{"compound": "C impurity in the Si(001) surface at Sb chemical potential Δμ = −0.45 eV", "method": "VASP (PBE)", "γ_surf [J/m2]": 0.769, "clearing chemical potential [eV]": -0.906, "phase-boundary distance [eV]": 0.45, "energy of segregation [eV]": 0.154}